Simulation summary

When Y4ScIn5 [P4/mmm] is calculated with r²SCAN, the width of hyperbolic range is 0.00 eV and the mean interband ε2 from 800 to 2500 nm is 34. We ran HSE06 on Cs3Ge2Br7 [I4/mmm] and found that its calculated least direct gap is 1.44 eV and its calculated band gap with spin-orbit coupling is 1.37 eV. We ran r2SCAN+rVV10 on Cs2PoS2 [Cmc21] and found that its electron density of states mass is 1.2 m_e, its effective density of conduction states at 300 K is 3.4e+19 per cm³, its distance to the next conduction band is 0.29 eV, its hole mass is 1.6 m_e, its hole density of states mass is 3.2 m_e and its effective density of valence states at 300 K is 1.4e+20 per cm³. We ran r²SCAN on Al3Ta4Hf2C3 [C2/c] and found that its field gradient Vzz (Hf) is 9.18 ×10²¹ V/m², its field gradient's asymmetry (Hf) is 0.27, its quadrupole coupling size (Hf) is 748 MHz and its highest NQR line (Hf) is 159 MHz. When Rh2CrO6 [P-31m] is calculated with r²SCAN, the field gradient Vzz (O) is -6.67 ×10²¹ V/m², the field gradient's asymmetry (O) is 0.33, the quadrupole coupling size (O) is 4.13 MHz and the highest NQR line (O) is 1.21 MHz. When AlRh4Ca2Si3 [P-4m2] is calculated with r²SCAN, the shear modulus is 49.5 GPa, the Young's modulus is 133 GPa, the Poisson ratio is 0.34, the density is 5.95 g/cm³, the hydrostatic bulk modulus is 138 GPa and the universal anisotropy index is 0.31. We ran r2SCAN+U on Ag2Ni2RhO6 [C2/m] and found that its formation energy is -0.8 eV/atom. We ran r²SCAN on NiLaN3 [Cmmm] and found that its reflectance (450 nm) is 44 %, its reflectance (550 nm) is 42 %, its reflectance (633 nm) is 45 % and its reflectance (650 nm) is 45 %. When Zr3Pd4P4 [Immm] is calculated with r²SCAN, the mean Bader charge (Zr) is 1.71 e, the mean Bader charge (Pd) is -0.34 e and the mean Bader charge (P) is -0.94 e. When In2Cu9Ca [R-3m] is calculated with r²SCAN, the reflectance (450 nm) is 61 %, the reflectance (550 nm) is 67 %, the reflectance (633 nm) is 71 % and the reflectance (650 nm) is 72 %. We ran r2SCAN+rVV10 on HfSe3 [P21/m] and found that its electrons per atom (filled shells, Hf 5d) is 2.8, its electrons per atom (filled shells, Se 4p) is 4.3 and its band centre from the valence band top (filled shells, Se 4p) is -2.94 eV. When Bi3Pd4SrBa2 [P-4m2] is calculated with r2SCAN+rVV10, the resistivity times mean free path along worst axis is 57.7 ×10⁻¹⁶ Ω m².